Computed values

binary-encounter-Bethe (BEB) theory on G0W0 levels//ωB97X-D3(BJ) predicts that gaseous W(C2H4)(CO)4 (name: tetracarbonyl(ethylene)tungsten) (remark: not checked against measurements) has an electron-impact TICS at 50 eV of 22.1 Å², an electron-impact TICS at 70 eV of 23.8 Å², an electron-impact TICS at 100 eV of 23.6 Å², an electron-impact TICS at 200 eV of 19.3 Å², an electron-impact TICS at 500 eV of 11.7 Å² and an electron-impact TICS at 1000 eV of 7.17 Å².
transition-state theory with Eckart tunneling on PW6B95-D3(BJ)//ωB97X-D3(BJ) predicts that the protonolysis reaction BBr₃(g) + CH₃CH₂OH(g) → BBr₂OCH₂CH₃(g) + HBr(g) (remark: the same calculation in ωB97M-V missed its lab check on rates) has a log10 k_HPL at 100 °C (k in cm³/molecule/s) of -15.7, a log10 k_HPL at 200 °C (k in cm³/molecule/s) of -15.5, a log10 k_HPL at 300 °C (k in cm³/molecule/s) of -15.4 and a log10 k_HPL at 400 °C (k in cm³/molecule/s) of -15.2.
r²SCAN+rVV10 gives the etch step (*CH2)SiF2(CH3) + HF(g) + NH3(g) → *CH3 + NH3(g) + SiF3(CH3)(g) (HF breaking the last Si-C back bond, with NH3 as the proton's relay) on α-cristobalite SiO2(101) with 4.9 single silanols per nm² (1.63 nm² cell) (remark: a proton is already shared or passed in the adsorbed state; the saddle covers only a later part of the step) a barrier ZPE correction (referenced to the adsorbed initial state) of -0.09 eV.
r²SCAN gives B substituting for C, plus added H, near the SiO₂/4H-SiC(112̄0) interface (interface 1, depth 2.2 Å on the 4H-SiC side) (remark: one site in one model; a metastable level in HSE06; the same calculation in HSE06 missed its lab check) a position of the +1/0 charge transition level relative to the valence-band maximum of 4H-SiC of 0.03 eV.
optB88-vdW on rev-vdW-DF2 geometries gives an ordered monolayer of the carboxylic acid C7H5F9O2 (R-COOH → RCOO* + ½ H2, R = 1H,1H,2H,2H-perfluorohexyl) on clean Au(111) (coverage 2.29 molecules nm⁻², 1 per surface cell) (remark: not checked against measurements; without the herringbone reconstruction) a monolayer formation energy per molecule from the uncoated substrate and the vapor (negative values favorable) of -0.47 eV.
HSE06 on r²SCAN geometries predicts that InGaZnO₄ (R3m) containing 1.4×10²¹ cm⁻³ of As_Ga defects (11.1% of Ga sites) (Ga and Zn ordered into separate layers, periodic C_1h impurity centers in the neutral charge state, lattice vectors from r2SCAN before doping, SOC off) (remark: not checked against measurements; another form is close in energy, and other methods may prefer it) has a doped-to-undoped conduction band velocity ratio at the filling level for one electron per dopant, corrected for supercell band folding of 0.91, a spectral weight of the unfolded conduction band at the hypothetical E_F for n = N_dopant of 83 %, an As character of the conduction band at the Fermi level corresponding to one electron per dopant of 2.8 % and a conduction-band character from the original atom on the dopant site before substitution, at the one-electron-per-dopant Fermi level of 1.8 %.
RPBE gives Mo substituting for Si at the (131) twin boundary in C54 TiSi2 (1.37 solute atoms per nm², with a the shortest axis and c the longest) (remark: not checked against measurements) a minimum E_seg with respect to an equivalent bulk TiSi₂ site (negative if bound) of -0.97 eV.
rev-vdW-DF2 gives subsurface interstitial H beneath the ferromagnetic Co(0001) surface (5 H adatoms per cell (10.5 nm⁻²), the most weakly bound one moved to its preferred site between 2.15 and 4.3 Å deep while the rest remain adsorbed) a largest atomic displacement in the host lattice caused by all the cell's hydrogen atoms together of 0.05 Å and a host-lattice strain energy per cell due to all H atoms of 0.08 eV.
r²SCAN-D4//ωB97X-D3(BJ) gives the gas-phase insertion pathway from SiH(CH₃)₃ + GeH₂ to CH₃GeH₂SiH(CH₃)CH₃ (remark: the same calculation in ωB97M-V missed its lab check on activation energies) an enthalpy barrier at 298 K with respect to the free reactants on the singlet potential energy surface of 42.2 kJ/mol.
HSE predicts that oxygen vacancy (V_O) in amorphous indium titanium oxide with In:Ti = 5:1 (averaged over 6 O sites, each coordinated by 3 In) (remark: a learned potential made the glass; probably too shallow; leaves out levels buried in the valence band; some of its traps are shallow in r2SCAN, and may ionise in a larger cell) has a filled Kohn-Sham defect level relative to the conduction band minimum, charge 0 of -1.41 eV.
rev-vdW-DF2 with HSE06 band edges predicts that the Niᵢ defect in rhombohedral BTO (space group R3m, No. 160) (chemical potentials referenced to the elemental phases) (remark: a lower state may be missing; not checked against measurements) has a formation energy for E_F in the middle of the band gap of 2.08 eV and a thermodynamically stable charge state at E_F = E_VBM + E_g/2 of 2 e.
r²SCAN on r²SCAN+rVV10 geometries gives a surface O atom (bonded to 3 La, and to Al of the adsorbate; 0.7 Å below the adsorbate-free surface's top heavy atom) beside the adsorbed product of the step O-H* + AlMe2(OiPr) → O-AlMe(OiPr)* + CH4 on hydroxyl-terminated hexagonal La₂O₃(0001) with a surface OH density of 10.0 nm⁻² (adsorption density 0.83 nm⁻²) (remark: one of several forms of this termination; the surface is metastable, as it has a lower form; the product may have lower forms) a Bader charge on O in the ground state of -1.52 e.
PBEsol on HSE06 geometries gives the Li(Mg)-Na(Mg) associate in B1 magnesia (charge 0, spin 1, about C2v symmetry, nucleus: Mg with 6 O at 2.02 to 2.14 Å, 2.14 Å from the atom with the most spin, mean of 2 alike) (remark: HSE06, which gave the structure, may spread the hole too far; the isotropic part lacks core polarization) a ²⁵Mg isotropic hyperfine coupling constant of 1.41 MHz and an anisotropic ²⁵Mg hyperfine coupling constant b (A∥ = a + 2b) of -0.22 MHz.
HSE gives the S(N)-Zr(Al) associate in wurtzite aluminum nitride (charge -1, spin 1/2, about C1 symmetry, nucleus: Al with 4 N at 1.86 to 1.96 Å, 2.68 Å from the atom with the most spin) (remark: the ground state is unsure) an e²qQ/h of ²⁷Al of -2.60 MHz, a η of 0.61, a Voronoi atomic spin population ρ of 0.041 electrons, a site-projected net spin of s character (PAW sphere) of -0.001 electrons, a p contribution to the site's PAW-sphere spin magnetisation of 0.004 electrons and a d-projected spin magnetization within the atom's PAW sphere of 0.010 electrons.
detailed balance with unit sticking on rev-vdW-DF2 predicts that adsorbed CH₃C(CH₂)CH₃ on Al-terminated NiAl(100) (remark: this method missed its lab check on binding energies) has a log10(k_des/s⁻¹) at 200 °C of 0.7, a log10(k_des/s⁻¹) at 300 °C of 3.6 and a log10(k_des/s⁻¹) at 400 °C of 5.6.
r²SCAN predicts that an In atom (bonded to 5 O; 3.79 Å from the defect) at an O vacancy holding one H (charge -1; as H on metal; the missing O was bonded to 1 In and 2 Zn; nearest metals Zn at 1.7 Å, Zn at 1.9 Å, In at 2.1 Å, Zn at 3.3 Å and Zn at 3.5 Å) in amorphous ternary oxide containing indium and zinc in a mole ratio of 1 to 1 (remark: such values missed their lab check, which had only other elements; a learned potential made the glass; it may ionize in a larger cell; metals trap two of the electrons, and in HSE06 such forms are almost never as stable as charge +1) has a ¹¹⁵In nuclear quadrupole coupling constant (C_Q) of -150 MHz and a quadrupole asymmetry parameter η of 0.36.
ωB97M-V//r²SCAN+rVV10 gives HBr adsorbed on GaN(10-10), with one NH2 on each top Ga and one H on each top N (coverage 1.01 per nm², reacted: split into Br (unbound) and H (on N), 1 Br-H bond opened) (remark: not checked against measurements; other products may be lower) a reactive adsorption energy E_ads vs. gas-phase adsorbate (more negative = stronger binding) of -1.71 eV.
rev-vdW-DF2 predicts that the band of the bend of CH bonded to two C, Ir and Ru (the 2nd highest in wavenumber of 3 such; one mode per cell) at the reacting site after the step Ru(EtCp)2 → C14H17Ru* + H* (Ru(EtCp)2 dissociates at a C-H bond of an ethyl's CH3) on clean Ir(111) (simulation cell of 1.0 nm²) (remark: not checked against measurements; the product may have lower forms) has an IR band intensity per simulation cell (electric field along the surface normal) of 0.3 km/mol.
HSE06 on r²SCAN geometries gives an extra Ir atom in organosilicate glass (SiCOH) with CH2 as a quarter of its bridges (charge -1, Fermi level at mid-gap, mean over cells' lowest sites) (remark: not checked against measurements; the glass is a bond-switching model) a solution energy (atomic Ir reference) of -2.20 eV.
HSE gives the O(N)-Vac(B) associate in h-boron nitride (space group P6₃/mmc, No. 194) (at the measured lattice, charge 0, spin 1, about C2v symmetry, nucleus: B with 3 N at 1.40 to 1.45 Å, 1.4 Å from the atom with the most spin, mean of 2 alike) a ¹¹B quadrupolar coupling constant C_Q of 3.48 MHz, a η of 0.18, a Voronoi atomic spin population ρ of 0.006 electrons, a site-projected net spin of s character (PAW sphere) of -0.002 electrons and a p contribution to the site's PAW-sphere spin magnetisation of -0.002 electrons.
RPBE//rev-vdW-DF2 predicts that the dissociation step *CHCCHCHC → *CCHCHC + *CH on the (111) facet of Pt (remark: the saddle has no imaginary mode on a rigid slab) has a transition-state energy relative to the adsorbed reactant of 1.38 eV.
GGA-PBEsol gives a 3-atom Mg cluster on hydroxylated monoclinic HfO2(-111), with 2.3 terminal OH and 2.3 bridging OH per nm² (lowest form found, unreacted with the surface) (remark: the same calculation in r2SCAN+rVV10 missed its lab check; may include a change of the surface itself) a reaction energy for cluster(N) → cluster(N−1) + isolated adatom, all adsorbed of 0.47 eV.
r²SCAN gives Sn solute atom at a CSL interface of Mo(110) and Ru(0001) (energetically preferred site, coverage of one solute per 1.05 nm², surface cells matched 15:16, misorientation 24.7°, Ru in-plane strains 3% and 0.9%) (remark: an idealized interface, with no sites tried inside the Ru) a smallest Sn-Ru spacing around the Sn solute of 2.55 Å, a smallest Sn-Mo spacing around the Sn solute of 2.73 Å, a Bader charge of solute Sn of -0.05 e and a Voronoi cell volume of the Sn solute of 17.0 Å3.
r²SCAN gives diffusion of interstitial He in zircon-type ZrSiO₄ (path: the lowest for long-range travel along one line, charge 0) (remark: not checked against measurements) an activation energy for migration under hydrostatic strain, volume change -1.5% of 0.057 eV, an activation energy for migration under hydrostatic strain, volume change +1.5% of 0.047 eV, an E_m at -2% biaxial (001) in-plane strain of 0.074 eV, an E_m at +2% biaxial (001) in-plane strain of 0.035 eV, a lowest migration barrier over all orientations with uniaxial stress along [100] giving -1% strain of 0.081 eV and a lowest migration barrier over all orientations with uniaxial stress along [100] giving +1% strain of 0.069 eV.
PBEsol on r²SCAN geometries predicts that Ru on Al's site in Mo3Al (space group Pm-3n) (rich limits set by the pure elements or spontaneous vacancies, ignoring other compounds) (remark: not checked against measurements) has a solution energy of Ru under Mo-rich conditions, relative to bulk Ru of 0.66 eV and a solution energy of Ru under Al-rich conditions, relative to bulk Ru of 1.61 eV.
r²SCAN predicts that an O atom (bonded to 1 In and 2 Zn; 3.97 Å from the defect) at interstitial H (charge +1; as a hydroxyl; nearest metals In at 2.4 Å, Zn at 2.5 Å, In at 2.6 Å, In at 2.7 Å and In at 3.0 Å) in amorphous phase of In-Ga-Zn-O with 5:1:6 cation stoichiometry (remark: such values missed their lab check; a learned potential made the glass) has a C_Q (e²qQ/h) of ¹⁷O of -3.19 MHz and a quadrupole asymmetry parameter η of 0.77.
GGA-PBEsol predicts that Mn_Ta at a ⟨100⟩-type edge dislocation in Ta (tantalum metal) (space group Im3̄m, No. 229) (slip vector ⟨100⟩ on (011), line sense along ⟨011⟩, one defect per 9.3 Å of dislocation length) has a distance between Mn and its closest neighboring atom at the core of 2.48 Å, a Löwdin charge on Mn at the dislocation core of 0.33 e, a distance r from the core center, most stable site of 1.3 Å and an excess Voronoi volume of its most stable site in the clean dislocation core of -9.6 %.
r²SCAN molecular dynamics gives one impact of a neutral 25 eV He atom on Si(100)-(2×1) with Cl-saturated dimers (1 Cl on each dimer Si) (0° incidence (along the normal), aimed 0.1 Å from the top Si atom, passing an Cl 1.9 Å above the top at 0.75 Å and an Si at the top at 0.10 Å, slab temperature 0 K, depths from the uppermost host atom, positive into the slab) (remark: one trajectory, not a mean) a projectile nearest-neighbour distance after 0.4 fs of 2.88 Å, a projectile nearest-neighbour distance after 2.2 fs of 2.26 Å, a projectile nearest-neighbour distance after 4.2 fs of 1.66 Å, a projectile nearest-neighbour distance after 6.3 fs of 1.18 Å, a projectile nearest-neighbour distance after 9 fs of 1.26 Å and a projectile nearest-neighbour distance after 11.2 fs of 1.86 Å.
r²SCAN predicts that substitutional F on the O site in amorphous In-Zn-O (In:Zn = 2:1) (mean across sites) (remark: a learned potential made the glass; not checked against measurements; a lower hop is often missed; one hop doesn't show how mobile it is; the sites that gave a value needn't be typical) has a lowest barrier to a single site-to-site hop of F, q = +1 of 1.26 eV.
r²SCAN-D4/SMD//B3LYP-D4 predicts that the aqueous cleavage of the Si-C bond of Si(OH)3-C6H5 (a cluster model of a low-k film, as made or after a plasma) by F⁻ (3 further explicit waters, etchant at 1 mol/L, associative path) (remark: this method missed its lab check; the change with temperature is unreliable) has a log₁₀(k_TST/s⁻¹) per bond (80 °C, [etchant] = 1 M) of -6.6.
r²SCAN predicts that an O atom (bonded to 2 Ga and 2 Zn; 3.72 Å from the defect) at an O vacancy holding two H (charge +2; as one H on metal and a hydroxyl; the missing O was bonded to 2 Ga and 1 Zn; nearest metals Zn at 1.7 Å, Ga at 1.8 Å, Ga at 3.1 Å, Ga at 3.3 Å and Ga at 3.3 Å) in amorphous Ga-Zn oxide (Ga:Zn = 2:1) (remark: not checked against measurements; a learned potential made the glass; includes a lasting rearrangement of the glass; without the cell's charged background, about 0.2 eV higher per unit of positive charge; with the core hole its sign may differ) has an O 1s binding energy shift in the initial-state approximation, relative to the O mean in the pristine film of 0.59 eV and a ΔE_B(O 1s, initial state) with respect to the same site in the defect-free cell of 0.45 eV.
LAK on r²SCAN geometries predicts that an O atom (bonded to 1 In, 1 Ga and 2 Zn at 1.87 to 2.15 Å) in amorphous In-Ga-Zn oxide (In:Ga:Zn = 1:3:6) (defect-free, quenched sample 8) (remark: such values missed their lab check; a learned potential made the glass) has a C_Q (e²qQ/h) of ¹⁷O of 2.45 MHz.